First-principles data

With LAK, we obtain for O vacancy (V_O) in an MIM stack of monoclinic HfO2(010) with TiN(001) electrodes, 7.5 more O atoms/nm² (2.1 Å from the electrode's outer plane at interface 2, at a site bonded to 2 Hf + 1 Ti, 9.4×10¹³ per cm²) (remark: one site in one model) a defect-to-electrode electron transfer (Bader charge analysis) of 1.01.